DFT results

[PET-OMat-S (machine-learned potential)] IrCo (Pm-3m), on the lattice of IrAl: elastic constant C11 = 85.25 GPa, elastic constant C12 = 185.7 GPa, elastic constant C44 = 112.5 GPa